{"formula": "MgPd2Ag", "sg": "#225", "xc": "DFT (LDA)", "density of states within about 0.2 eV of the Fermi level [states/eV per atom]": 0.183, "mean Fermi velocity [10⁵ m/s]": 9.807}
{"formula": "Hf2PtNiGe2", "sg": "#160", "xc": "hybrid DFT (HSE06)", "calculated band gap [eV]": 1.04}